Calculations on InGaAl2N4 (#82) (at 2.5 GPa) with GW (G₀W₀@PBE) yield a computed band gap of 3.38 eV.
With rev-vdW-DF2, we obtain for Ga2ScBN4 (#187) a formation enthalpy of 0.02 eV/atom.
Calculations on Sc2O3 (R-3c) with DFT-PBE (remark: doubtful: it includes the strain energy of another functional's geometry) yield a formation enthalpy of -3.61 eV/atom. As measured, Sc2O3 (Ia-3) has a formation enthalpy of -1906.7 kJ/mol (298 K).
Calculations on CdHgZn2S4 (#8) with AM05 yield a polycrystalline shear wave velocity of 2.041 km/s and a Debye temperature Θ_D from the average sound velocity of 241.8 K.
With DFT-HSE06, we obtain for PbTiO3 (Pm-3m) (on the lattice of PbHfO3) a computed band gap of 2.82 eV.
With DFT (LDA), we obtain for ZnSnO2 (#99) (remark: doubtful: the cell is unstable against strain in DFT) a second-order elastic constant C11 of 104.0 GPa, a second-order elastic constant C12 of 95.23 GPa, a second-order elastic constant C13 of 9.29 GPa, a second-order elastic constant C33 of 20.39 GPa and a second-order elastic constant C44 of -7.71 GPa.
With LAK, we obtain for WNiSi4 (R-3m) (at 2.5 GPa) (remark: doubtful) a D(E) averaged from about 0.2 eV below to about 0.2 eV above E_F of 0.133 states/eV per atom.
With DFT-PBE, we obtain for Co2PdNi (#47) a D(E) averaged from about 0.2 eV below to about 0.2 eV above E_F of 1.220 states/eV per atom, a mean Fermi velocity ⟨v_F⟩ of 2.620 10⁵ m/s, a spin polarization P close to the Fermi level of -77.07 %, a largest local spin magnetic moment μ_spin of 1.838 μ_B, a direction-averaged Drude plasma frequency of 6.061 eV and a directionally averaged resistivity–mean free path product of 6.936 10⁻¹⁶ Ω m².